Crystal	Symmetry	Theory	Remark	Heat of formation [eV/atom]
GaInSTe	P-3m1, No. 164	LDA	doubtful: it includes the strain energy of another functional's geometry	-0.34
As2SbTe6Tl3	C2/m, No. 12	rSCAN	doubtful: it includes the strain energy of another functional's geometry	-0.16
Mg3PdAl3Sn2	P-62m	vdW-DF3-opt2	-	-0.30
Al2C6HfNb7	P3m1, No. 156	PET-OMat-S (machine-learned potential)	-	-0.58